Crystal  Symmetry  Case  Functional  Remark  Result
ZnAl2Se4  I-4  Ni on Zn's site, in the growth that favours it most  r²SCAN with HSE06 band edges  -  charge-state +2 formation energy (EF at the VB maximum) 0.27 eV; charge-state +1 formation energy (EF at the VB maximum) -0.21 eV; charge-state 0 formation energy (EF at the VB maximum) 0.25 eV; charge-state -1 formation energy (EF at the VB maximum) 2.39 eV; charge-state -2 formation energy (EF at the VB maximum) 5.98 eV
tungstenite (tungsten disulfide)  P63/mmc  H–N complex (H_i–N_S)  r2SCAN  -  association energy (N_S[−1] + H_i[+1] ⇌ (N_S–H_i)[0], positive if bound) 2.82 eV
AlRh4Mg3  P4/mmm  migration of the Rh interstitial, path: the easiest that leads in all three directions  r²SCAN on a learned potential's paths  -  3D migration barrier 0.99 eV
Ge4As2Te7  R-3m  -  r²SCAN+rVV10  -  volume per atom 27 A^3/atom
ZrSe1.125S1.875  P21/m  random alloy  r²SCAN+rVV10  -  E_form -1.4 eV atom⁻¹
Sc2Se2S  C2/m  (010) face, ScSe2-terminated, with Sc2S2 beneath, from the bulk band edges  r2SCAN  -  ionisation energy 5.5 eV
MoSc3O6  R-3  (11-20) face, O-terminated, with Sc beneath, from the bulk band edges  r²SCAN+U  -  ionisation energy 4.8 eV
dicobalt boride  I4/mcm  dilute vanadium-for-Co substitution  r2SCAN  with a chemical potential of 0.0 eV for the replaced atom  enthalpy of solution from the pure element -0.44 eV
Bi2BaO6  P-31m  Co-for-Bi substitution (Co_Bi), chemical potentials set by the host's decomposition products  r²SCAN with HSE06 band edges  further charges may be stable  charge-state +1 formation energy (EF at the VB maximum) 0.26 eV; charge-state 0 formation energy (EF at the VB maximum) 1.42 eV; charge-state -1 formation energy (EF at the VB maximum) 3.56 eV; charge-state -2 formation energy (EF at the VB maximum) 6.84 eV
hexagonal gallium nitride  -  F–Ca complex (F_i–Ca_Ga)  HSE06  Ca_Ga–F_i(+1) can rearrange into a lower defect; Ca_Ga–F_i(0) can rearrange into a lower defect; Ca_Ga–F_i can rearrange into a lower defect  (+1/0) level relative to the valence band maximum 0.33 eV; (+1/0) level's depth below the conduction band minimum 2.87 eV
Ga27As26N  P1  Si-for-Ga substitution (Si_Ga), 1a site (0.26, 0.52, 0.93), most favorable growth conditions for the defect  r²SCAN with HSE06 band edges  -  defect formation energy with EF halfway between the VBM and CBM 2.06 eV
AgBaTeF  P4/nmm  N-for-Te substitution (N_Te)  r²SCAN+rVV10 with HSE06 band edges  further charges may be stable  zero-phonon transition energy for electron capture by the q = 0 defect 1.70 eV; Franck-Condon shift dFC for capture of an electron by a center of charge 0 0.49 eV; average phonon energy for electron capture in charge state 0 13 meV; HR factor S, lower limit (e⁻ capture, charge state 0) 37.8; classical barrier for electron capture by multiphonon emission at a center of charge 0 0.75 eV; PL peak position for radiative electron capture by the 0 charge state 1.21 eV